First-principles data

DFT-HSE06 predicts that potassium on the gallium site in wurtzite GaN (charge -1, spin 1/2, about Cs symmetry, nucleus: Ga with 4 N at 1.93 to 1.95 Å, 4.59 Å from the atom with the most spin, mean of 2 alike) has an e²qQ/h for ⁶⁹Ga of -3.69 MHz, an EFG asymmetry (V_xx − V_yy)/V_zz of 0.39, a ∫(ρ↑ − ρ↓) dV over the atom's Voronoi cell of 0.004 electrons, an integrated p spin density inside the atomic PAW sphere of 0.004 electrons and an atomic d spin population ρ_d (PAW sphere) of 0.001 electrons.
DD-PBE0 on HSE06 geometries predicts that tungsten on the gallium site in beta-Ga2O3 [C2/m] (charge 0, spin 3/2, on the Ga site with 6 O at a mean 2.00 Å, about Cs symmetry, nucleus: Ga with 4 O at 1.83 to 1.87 Å, 3.43 Å from the atom with the most spin, mean of 2 alike) has an e²qQ/h for ⁶⁹Ga of 15.3 MHz and a ∫(ρ↑ − ρ↓) dV over the atom's Voronoi cell of 0.003 electrons.